At the r²SCAN level, the (110) surface of Mn7Co (Im-3m) shows a surface energy per unit area of 1.63 J/m^2. According to r²SCAN, the (10-10) surface of VWMo (P3m1) has a surface energy per unit area of 3.32 J/m^2. At the r²SCAN+rVV10 level, Be2NOF5(011) (#19) shows a surface energy per unit area of 0.36 J/m^2. According to r²SCAN+rVV10, the (121) facet of forsterite (Mg2SiO4) (#62) has a surface energy per unit area of 1.71 J/m^2. According to r²SCAN+rVV10, RuAsSe(001) (#14) has a surface energy per unit area of 1.35 J/m^2. At the r²SCAN level, intermetallic TbReCo(011) (#63) shows a surface energy per unit area of 1.95 J/m^2. At the r²SCAN level, intermetallic CuBe2(001) (#139) shows a surface energy per unit area of 2.23 J/m^2. According to r²SCAN, beta-NiAl(110) (no spin) has a surface energy per unit area of 1.78 J/m^2. According to r²SCAN, the (010) facet of barium calcium palladium oxide (BaCa6Pd3O12) (#5) has a surface energy per unit area of 1.06 J/m^2. At the PBEsol level, the (40-1) surface of Li3NiIr5Zn (Cm) (no spin) shows a surface energy per unit area of 1.99 J/m^2. At the r²SCAN+rVV10 level, the (0001) surface of SrBi2O4 (R-3m) shows a surface energy per unit area of 0.15 J/m^2. At the r²SCAN level, CsScP2Se6(0001) (#149) shows a surface energy per unit area of 0.15 J/m^2.